DFT results

| crystal | space group | method | V/N [Å^3/atom] |
|---|---|---|---|
| trigonal Cu2CdSnO4 | P-3m1, No. 164 | LDA | 12 |